{"formula": "tetragonal LiMgSbO4", "sg": "I-4", "xc": "r2SCAN", "calculated energy band gap [eV]": 3.33}
{"formula": "Sc4C3", "sg": "R-3m", "xc": "r2SCAN+rVV10", "D_calc [g/cm³]": 3.56, "energy relative to competing phases [meV atom⁻¹]": 133, "atomization energy per atom [eV per atom]": 6.25}
{"formula": "rhombohedral LiCu3HfTeS3", "sg": "R3m", "case": "nickel substituting for copper (NiCu)", "xc": "the study of a defect (r2SCAN, against HSE06's band edges)", "defect formation enthalpy at mid-gap E_F under the growth conditions most favourable to the defect [eV]": 0.73}
{"formula": "HfZrO4", "sg": "P-1", "case": "(11-1) surface, against: InP", "xc": "band alignment (HSE06, as a correction to r2SCAN)", "HSE06 CBO vs. InP [eV]": 1.70, "HSE06 hole injection barrier from InP [eV]": 2.32, "HSE06 limiting barrier height from InP at the most stable surface [eV]": 1.70}
{"formula": "tetragonal EuYPd6", "sg": "P4/mmm", "case": "carbon in an interstitial position (C_i)", "xc": "r2SCAN", "C binding energy (one added atom) [eV]": -0.07, "volume occupied by a single inserted C atom [Å3]": 4.9, "difference in total cell magnetic moment (with minus without one interstitial C atom) [Bohr magnetons]": 0.00}
{"formula": "triclinic Ag15MgCd8AlGe7Se32", "sg": "P1", "xc": "HSEsol", "calculated energy band gap [eV]": 0.89}
{"formula": "orthorhombic TiNiCu2", "sg": "Pmmn", "xc": "r2SCAN", "average vacancy-set energy [eV]": 1.56}
{"formula": "orthorhombic MoGeSi", "sg": "Pnma", "case": "(201) surface plane", "xc": "r2SCAN", "work function [eV]": 4.67}
{"formula": "tetragonal Bi2NiO4", "sg": "P4/ncc", "xc": "r2SCAN+U", "cell volume per atom [A^3/atom]": 14.6}
{"formula": "monoclinic CsBiTeS", "sg": "P2_1/c", "xc": "HSE06", "calculated minimum direct band gap [eV]": 1.76, "calculated E_gap with SO coupling [eV]": 1.11}
{"formula": "trigonal AgI", "sg": "P-3m1", "case": "(01-11) surface plane", "xc": "r2SCAN+rVV10", "E_surf [J m⁻²]": 0.24}
{"formula": "triclinic V4WMo3O22", "sg": "P1", "case": "copper in an interstitial position (Cu_i)", "xc": "r2SCAN", "Cu binding energy (one added atom) [eV]": -0.04, "volume occupied by a single inserted Cu atom [Å3]": 5.9, "difference in total cell magnetic moment (with minus without one interstitial Cu atom) [Bohr magnetons]": 1}
{"formula": "monoclinic Y2MgZrO6", "sg": "P2_1/c", "xc": "r2SCAN, of the electrons alone, at long wavelengths", "Δn": 0.059, "real part of the refractive index": 2.023}
{"formula": "monoclinic AcCu8In7O16", "sg": "P2/m", "case": "(010) surface plane", "xc": "r2SCAN", "E_surf [J m⁻²]": 0.85}
{"formula": "rhombohedral BiInF6", "sg": "R-3", "xc": "r2SCAN+rVV10", "cell volume per atom [A^3/atom]": 15.6}
{"formula": "hexagonal GaTe", "sg": "P6_3/mmc", "case": "hydrogen in an interstitial position (H_i)", "xc": "the study of a defect (r2SCAN+rVV10, against HSE06's band edges)", "defect formation enthalpy at mid-gap E_F under the growth conditions most favourable to the defect [eV]": 1.52}